Relaxed structures from a DFT study of these cases:
- an O vacancy with added S near the interface of Al2O3 on GaN(0001)
- an O vacancy near the interface of Al2O3 on GaN(0001)

They can include metastable forms and reference structures, such as a clean host or a free molecule. Learned potentials proposed many of the starting structures, and made any amorphous part.

A periodic cell (Al52Ga75H4N75O78S), relaxed in HSE06:
285
Lattice="11.4785 0 0 -0.4415 11.47 0 -0.3313 -0.3754 23.6772" pbc="T T T"
N 7.857 5.501 0.045
N 0.791 10.094 0.05
N 8.735 2.46 0.124
N 2.522 4.008 0.072
N 10.948 4.79 0.133
N 6.531 0.176 0.237
N 0.329 1.693 0.197
N 4.747 6.269 0.169
N 6.956 8.561 0.159
N 3.896 9.367 0.184
N 1.676 7.065 0.257
N 10.037 7.839 0.303
N 9.149 10.9 0.289
Ga 5.15 1.487 0.67
Ga 2.151 2.201 0.698
Ga 7.348 3.742 0.677
Ga 4.304 4.472 0.743
Ga 2.54 10.63 0.745
Ga 10.469 3.014 0.775
Ga 1.222 5.243 0.797
Ga 9.57 6.009 0.804
Ga 6.55 6.755 0.772
Ga 3.475 7.575 0.813
Ga 0.336 8.361 0.836
Ga 5.657 9.832 0.825
Ga 10.96 11.343 0.803
Ga 8.29 0.734 0.856
Ga 8.677 9.093 0.885
N 5.172 1.444 2.662
N 2.099 2.203 2.67
N 10.489 2.973 2.725
N 7.384 3.731 2.676
N 4.295 4.49 2.708
N 1.216 5.263 2.742
N 6.519 6.787 2.731
N 2.529 10.623 2.709
N 10.941 11.377 2.742
N 8.275 0.694 2.782
N 9.598 6.016 2.753
N 3.425 7.563 2.752
N 0.34 8.331 2.77
N 8.709 9.094 2.807
N 5.634 9.856 2.761
Ga 3.418 0.938 3.335
Ga 5.627 3.217 3.327
Ga 6.493 0.186 3.363
Ga 0.341 1.699 3.358
Ga 8.713 2.487 3.37
Ga 2.537 3.975 3.353
Ga 10.927 4.751 3.382
Ga 7.827 5.499 3.36
Ga 4.75 6.272 3.351
Ga 1.659 7.043 3.387
Ga 10.041 7.804 3.384
Ga 6.942 8.568 3.399
Ga 3.855 9.357 3.366
Ga 0.782 10.114 3.396
Ga 9.167 10.885 3.397
N 6.5 0.178 5.312
N 3.405 0.933 5.295
N 0.329 1.688 5.316
N 8.721 2.469 5.326
N 5.627 3.22 5.29
N 2.524 3.975 5.312
N 10.918 4.744 5.334
N 7.827 5.511 5.312
N 4.741 6.283 5.306
N 1.641 7.037 5.335
N 10.035 7.801 5.334
N 6.946 8.58 5.34
N 3.846 9.352 5.317
N 0.762 10.104 5.337
N 9.167 10.874 5.343
Ga 8.273 0.677 5.95
Ga 5.166 1.444 5.937
Ga 4.297 4.491 5.918
Ga 6.511 6.79 5.945
Ga 3.412 7.561 5.936
Ga 5.617 9.863 5.944
Ga 11.37 -0.089 5.99
Ga 2.085 2.194 5.968
Ga 10.491 2.958 5.974
Ga 7.387 3.734 5.953
Ga 1.202 5.248 5.966
Ga 9.588 6.019 5.963
Ga 0.316 8.32 5.967
Ga 8.721 9.086 5.969
Ga 2.521 10.627 5.959
N -0.101 -0.105 7.948
N 8.279 0.664 7.899
N 5.149 1.441 7.884
N 2.075 2.188 7.931
N 10.5 2.941 7.935
N 7.39 3.733 7.908
N 4.293 4.496 7.864
N 1.186 5.237 7.93
N 9.574 6.013 7.917
N 6.514 6.805 7.892
N 3.398 7.564 7.886
N 0.301 8.314 7.914
N 8.727 9.081 7.92
N 5.611 9.873 7.889
N 2.5 10.625 7.905
Ga 6.498 0.197 8.518
Ga 8.72 2.443 8.53
Ga 5.612 3.218 8.502
Ga 2.547 3.97 8.526
Ga 4.743 6.286 8.469
Ga 1.623 7.042 8.509
Ga 6.944 8.605 8.516
Ga 3.835 9.366 8.5
Ga 3.399 0.919 8.575
Ga 0.328 1.658 8.624
Ga 10.874 4.74 8.567
Ga 7.811 5.524 8.568
Ga 10.028 7.783 8.581
Ga 0.764 10.071 8.604
Ga 9.166 10.865 8.571
N 5.611 3.227 10.439
N 4.743 6.303 10.399
N 3.817 9.381 10.434
N 6.487 0.248 10.453
N 3.38 0.912 10.537
N 8.731 2.444 10.466
N 2.579 3.969 10.486
N 10.837 4.739 10.542
N 7.76 5.534 10.543
N 1.614 7.013 10.454
N 10.013 7.75 10.534
N 6.933 8.656 10.457
N 9.181 10.859 10.52
N 0.328 1.616 10.63
N 0.774 10 10.572
Ga 3.404 7.567 10.948
Ga 7.379 3.7 11.043
Ga 1.193 5.215 10.967
Ga 5.582 9.945 11.017
Ga 5.142 1.476 11.13
Ga 10.465 2.923 11.129
Ga 4.356 4.542 11.063
Ga 6.445 6.876 11.097
Ga 8.717 9.09 11.111
Ga 8.263 0.663 11.162
Ga 2.106 2.208 11.193
Ga 0.293 8.21 11.234
Ga 2.505 10.597 11.216
Ga 9.495 6.02 11.281
Ga -0.55 11.238 11.278
H 8.314 0.614 12.703
O 1.085 5.04 12.793
O 5.272 10.218 12.825
O 7.366 3.263 12.86
O 4.873 4.634 12.891
O 6.423 7.44 12.88
O 8.928 8.899 12.946
O 4.88 1.721 12.982
O 1.902 2.514 13.031
O 10.434 3.006 13.074
O 8.946 6.1 13.139
S 3.377 7.574 13.141
O 0.112 7.778 13.116
O -0.362 10.616 13.075
O 2.467 10.878 13.106
Al 5.704 3.172 13.697
Al 8.026 7.59 13.713
Al 0.535 3.625 13.774
Al 5.328 8.714 13.781
Al 4.547 -0.22 13.947
Al 8.793 2.889 13.884
Al 0.936 6.396 13.906
Al 10.451 9.086 14.076
Al 4.018 5.569 14.189
Al 1.007 10.936 14.245
Al 2.827 2.407 14.557
O 8.723 1.34 14.782
O -0.256 5.284 14.83
Al 9.379 5.741 14.916
O 2.339 5.841 14.903
O 6.822 8.561 14.924
O 4.065 3.719 14.974
O 4.325 9.618 14.992
O 5.686 0.514 15.085
O 9.558 7.626 15.1
O 0.495 0.652 15.224
O 3.281 0.81 15.184
O 6.637 3.001 15.249
O 8.965 4.035 15.161
O 0.626 9.436 15.184
O 9.377 10.216 15.219
O 1.33 3.078 15.326
Al 10.194 0.454 15.4
O 4.841 6.36 15.541
O 7.516 5.964 15.632
Al 7.134 1.206 15.662
Al 7.905 9.597 15.976
Al 6.361 7.209 16.189
Al 7.475 4.248 16.287
Al 4.631 0.922 16.536
Al 2.628 6.524 16.489
Al 0.667 2.001 16.646
Al -0.031 5.214 16.632
O 7.309 11.091 16.62
Al 4.394 4.089 16.74
O 2.7 8.259 16.743
Al 4.107 9.287 16.665
O 10.387 1.526 16.801
O 0.839 6.746 16.836
Al 0.933 8.777 16.825
O 9.797 5.84 16.939
Al 9.539 7.6 17.069
O 7.905 8.245 17.118
O 6.263 1.502 17.273
O 3.903 2.451 17.267
O 5.978 4.555 17.431
O 5.314 8.134 17.381
O 10.7 8.884 17.419
O 0.148 3.679 17.502
O 3.188 5.202 17.524
O 4.04 10.844 17.518
O 8.549 3.843 17.757
Al 9.576 2.471 18.02
Al 7.196 0.367 18.129
O 1.597 1.401 18.076
O 1.514 9.762 18.417
Al 9.082 5.352 18.716
O 8.558 1.194 18.768
Al 3.312 2.331 18.937
O 9.663 7.164 19.002
Al 1.594 -0.056 19.128
Al 5.057 7.715 19.088
Al 10.33 9.386 19.075
Al 5.901 4.651 19.257
O 5.955 10.805 19.301
O -0.589 11.082 19.251
Al 0.341 3.518 19.383
O 2.16 3.658 19.43
Al 2.927 5.329 19.408
O 8.733 10.137 19.401
Al 4.134 10.681 19.404
O 10.618 2.23 19.46
O 10.714 4.965 19.48
O 4.653 6.041 19.452
O 1.645 6.647 19.473
O 3.735 8.848 19.463
O 3.402 0.608 19.601
Al 9.919 0.543 19.703
O 4.813 3.277 19.697
O 7.561 5.186 19.734
Al 1.921 8.454 19.657
Al -0.228 6.682 19.843
Al 7.16 9.675 19.879
O 6.495 8.106 19.956
O 0.075 8.512 20.083
O 1.59 -0.303 21.113
O 0.532 3.638 21.326
O 3.046 5.152 21.319
O 3.98 10.638 21.346
O 9.356 0.655 21.424
O 6.737 2.092 21.358
O 5.811 4.78 21.529
O 2.02 8.645 21.477
O 3.415 2.278 21.578
Al 5.238 2.937 21.563
O 8.967 3.855 21.601
O 10.767 6.33 21.578
O 7.266 9.758 21.647
Al 3.15 0.46 21.678
Al 7.61 5.135 21.662
O 8.016 6.93 21.742
Al 2.24 3.641 21.845
O 4.827 7.655 21.755
O 10.042 9.278 21.782
Al 0.473 9.599 21.781
Al 8.346 2.143 21.92
Al 10.607 4.527 21.926
Al 6.629 8.079 21.901
Al 4.484 5.906 21.983
Al 3.65 9.009 22.003
Al 8.779 10.492 22.147
Al 9.62 7.543 22.157
H 6.236 -0.23 22.896
H -0.031 1.3 22.856
H 1.34 6.717 22.916
N 3.081 0.513 23.657
N 5.258 2.869 23.657
